## BaIn2Mg4 in P42/mnm
DFT-r2SCAN results
plasma frequency: 3.28 eV
rms Fermi velocity: 4.29 ×10⁵ m/s
resistivity times mean free path: 21.5 ×10⁻¹⁶ Ω m²
lowest plasma frequency: 3.23 eV
highest plasma frequency: 3.38 eV
resistivity times mean free path along best axis: 20.5 ×10⁻¹⁶ Ω m²

## AuFePd in I4mm
DFT-r2SCAN results
plasma frequency: 6.43 eV
rms Fermi velocity: 5.68 ×10⁵ m/s
resistivity times mean free path: 8.81 ×10⁻¹⁶ Ω m²
lowest plasma frequency: 6.25 eV
highest plasma frequency: 6.53 eV
resistivity times mean free path along best axis: 8.01 ×10⁻¹⁶ Ω m²